Computed values

We ran PBEsol + harmonic transition-state theory on rescaled r2SCAN geometries and vibrations on phosphorus interstitial migration in AlTi in P4/mmm (along the [001] axis of maximum diffusivity) (remark: not checked against measurements; run without spin, though r2SCAN would give the crystal moments; most of the impurity would be trapped at vacancies, so a measured diffusivity would be lower) and found that its log10 diffusivity (m²/s, T = 100 °C) is -27.9, its log10 diffusivity (m²/s, T = 400 °C) is -17.8, its log10 diffusivity (m²/s, T = 800 °C) is -13.1, its activation energy for diffusion from the Arrhenius slope at 400 °C is 1.68 eV and its log10 of the diffusion pre-exponential factor D$_{0}$ (m²/s) at 400 °C is -5.3.